Computed values

We ran r2SCAN on Zr segregated at the Σ3 (112)[1-10] symmetric tilt grain boundary in fcc Al (solute swapped for an Al atom 3.7 Å from the plane of the boundary, one per 0.78 nm² of boundary area) (remark: this method missed its lab check; may depend on the cell's size) and found that its E_seg relative to a substitutional site in bulk Al (negative if bound) is -0.03 eV.